CdI$_2$, nanosheet by LDA → electron affinity (EA) 4.03 eV
HgVSe$_2$S, nanosheet, in the HgPSe$_2$S lattice by PBE → electron affinity (EA) 4.91 eV
WSe$_2$, nanosheet, strained +4% along both in-plane axes by PBEsol → electron affinity (EA) 4.08 eV
YNbN$_2$Br$_2$, nanosheet by PBEsol (remark: doubtful) → electron affinity (EA) 5.87 eV
GeSb$_2$Se$_2$Te$_2$, nanosheet, strained -1.5% along both in-plane axes by PBEsol (remark: doubtful) → electron affinity (EA) 5.10 eV
PbPSe$_3$, nanosheet by BLYP → electron affinity (EA) 4.32 eV
GeTe, sheet by HSE06@PBE → electron affinity (EA) 3.15 eV
ordered In$_{0.375}$Ga$_{0.625}$Se, nanosheet, strained +2% along both in-plane axes by LDA → electron affinity (EA) 4.52 eV
MoSSe, nanosheet by HSE06@PBE (remark: doubtful) → electron affinity (EA) 3.12 eV
ordered WS$_{1.5}$Se$_{0.5}$, nanosheet, ΔL/L$_0$ = +1% along the in-plane direction orthogonal to a shortest lattice vector, other dimensions clamped by optB88-vdW (remark: doubtful) → electron affinity (EA) 3.73 eV
MoSe$_2$, nanosheet by PBEsol → electron affinity (EA) 3.79 eV
MoSeTe, nanosheet, uniaxial ΔL/L$_0$ = -0.75% along the in-plane direction orthogonal to a shortest lattice vector by PBE (remark: doubtful) → electron affinity (EA) 4.18 eV